Computed values

With r2SCAN, we obtain for the (100) surface of Sc2S2Se in I-4m2 (7.6 Å film) a surface energy σ of 0.49 J m⁻².
With LDA, we obtain for a (11-20)-oriented surface of rhombohedral AlInAsSb in R3m (7.8 Å thick layer) (remark: doubtful: it includes the strain energy of another functional's geometry) a surface energy σ of 0.50 J m⁻².
Calculations on the (11-20) surface of WSiC2 in P3m1 (7.7 Å film) with PBE (remark: doubtful: it includes the strain energy of another functional's geometry) yield a surface energy σ of 2.06 J m⁻².
With revTPSS, we obtain for a (110)-oriented surface of cubic indium mononitride in F-43m (7.1 Å thick layer) (remark: doubtful: it includes the strain energy of another functional's geometry) a surface energy σ of 1.38 J m⁻².